First-principles data

cubic perovskite CaNiH3 was studied in r2SCAN, where its magnetic moment per atom equals 0.00 μ_B/atom.
omeiite (OsAs2) (Pnnm) was studied in r2SCAN, where its magnetic moment per atom equals 0.00 μ_B/atom.
Within r2SCAN, O3-NaScO2 (R-3m) is found to have a magnetic moment per atom of 0.00 μ_B/atom.
hexagonal KLiTe (potassium lithium telluride) (P63/mmc) was studied in r²SCAN+rVV10, where its magnetic moment per atom equals 0.00 μ_B/atom.